Computed values

GeNbY (space group P4/nmm) by r²SCAN -> atomic volume 21.2 Å³ per atom
AlPd2 (space group Cmc21), on the lattice of Au2Al by HSE (remark: doubtful: it relaxed to a cell whose proportions differ from the given one's by over 8%) -> DOS within ~0.2 eV of EF 0.279 states/eV per atom
AlCaOY2 (space group P4/mmm) by HSE -> calculated band gap 0.00 eV
Au2PdTi (space group Pmmn) by GGA-PBEsol -> ΘD (elastic) 284.7 K
AgAlGeSe4 (space group I-4) by WC -> ΔEf -0.43 eV/atom
O6Pb2RuSr (space group R-3) by SevenNet-l3i5 (machine-learned potential) -> polycrystalline shear modulus in the Voigt-Reuss-Hill approximation 30.43 GPa, Young's modulus (Voigt–Reuss–Hill average) 81.26 GPa, stiffness matrix element C11 130.9 GPa, stiffness matrix element C12 79.45 GPa, stiffness matrix element C13 51.40 GPa, stiffness matrix element C33 120.3 GPa
Br4K2O2Os (space group I4/mmm) by HSE -> calculated band gap 3.07 eV
NiPdSi4 (space group R-3m) by GGA-PBEsol -> DOS within ~0.2 eV of EF 0.334 states/eV per atom, polycrystalline shear modulus in the Voigt-Reuss-Hill approximation 22.06 GPa, Young's modulus (Voigt–Reuss–Hill average) 63.08 GPa, stiffness matrix element C11 195.7 GPa, stiffness matrix element C12 133.0 GPa, stiffness matrix element C13 120.3 GPa
AgAuSn2 (space group P4/mmm) by r²SCAN -> volumetric mass density 10.39 g cm⁻³, average nearest-neighbour interatomic distance 3.064 Å, cell parameter a 3.241 Å, lattice parameter c 8.247 Å, average distance from the Au site to its 12 nearest neighbors 3.111 Å
InAl2P2Sb (space group Imm2) by HSE -> calculated band gap 1.18 eV
AuTe2Y (space group R-3m) by WC -> atomic volume 36.0 Å³ per atom
Pd3Sr2 (space group Immm) by GGA-PBEsol -> ΔEf -0.57 eV/atom